First-principles data

We ran DFT (r2SCAN) on Ag1 Al2 Cu1 O4 in P6̄m2 (biaxially strained by +0.5% in the (0001) plane) and found that its strain energy per atom is 0.499 meV atom⁻¹ and its average of the two in-plane principal stresses (tension taken as positive) is 1.897 GPa.
When Hf1 In2 Tl1 in I4̄m2 is calculated with OFR2, the volume per atom is 22.1 A^3/atom.
When α-PbO2-type TiO₂ (+3.6% shear deformation between [001] and [100]) is calculated with DFT (PBEsol) (remark: without LO-TO splitting), the maximum zone-center phonon frequency (no LO-TO splitting) is 806 cm^-1. Experimentally, unstrained TiO2 (rutile, P42/mnm) has a highest zone-centre phonon of 826 cm⁻¹ (single crystal, B2g mode).
We ran DFT (PBEsol) on Ge2 Si1 in I4̄m2 (+4.5% shear deformation between [001] and [110]) and found that its strain energy per atom is 9.129 meV atom⁻¹ and its shear stress component is 2.992 GPa.
When Cu3 Mg1 Pd2 in P4/mmm (in the unit cell of Pd₂AgCu₃) is calculated with DFT (PBEsol) (remark: without LO-TO splitting), the maximum zone-center phonon frequency (no LO-TO splitting) is 285 cm^-1.
When Hf1 O3 Sn1 in P2₁/m is calculated with DFT (r2SCAN), the mean bond length between the Sn site and its 4 nearest neighbours is 2.242 Å.
We ran DFT (PBEsol) on Cs1 K1 Li2 Te2 in P3̄m1 and found that its εs is 9.3.
When IrSnSe4 in P-1 is calculated with rVV10, the electronic DOS in a window of about ±0.4 eV centered on the Fermi energy is 0.652 states/eV per atom.
When Al2 Ga1 N2 P1 in Cm is calculated with DFT (r2SCAN) (remark: without LO-TO splitting), the maximum zone-center phonon frequency (no LO-TO splitting) is 688 cm^-1.
We ran hybrid DFT (HSE06) on Sr2SeH2 in P-3m1 and found that its lattice parameter a is 4.304 Å, its c lattice constant is 7.032 Å, its crystal density is 3.771 g cm⁻³ and its mean nearest-neighbor separation is 2.621 Å.
We ran DFT (r2SCAN) on Cd2 Mg1 Se6 Zn3 in Pmm2 and found that its formation energy is -0.91 eV atom⁻¹.
We ran SevenNet-0 (machine-learned potential) on Co1 Ga3 Ni2 in P4/mmm (6 GPa) (remark: without LO-TO splitting) and found that its maximum zone-center phonon frequency (no LO-TO splitting) is 239 cm^-1.
We ran hybrid DFT (HSE06) on La3 Ru1 Zn2 in P4/mmm (biaxially strained by -1.6% in the (001) plane) and found that its computed electronic band gap is 0.00 eV.
We ran r2SCAN+D3(BJ)-ATM on K2CaHfS4 in P2/m and found that its volume per atom is 24.2 A^3/atom.
When Br2 H1 K1 in R3̄m (uniaxial strain ε = -1.2% along [11̄00]) is calculated with hybrid DFT (HSE06) (remark: without LO-TO splitting), the maximum zone-center phonon frequency (no LO-TO splitting) is 709 cm^-1.
We ran hybrid DFT (HSE06) on Ga3 Os1 in P4₂/mnm (3 GPa) and found that its computed electronic band gap is 1.12 eV.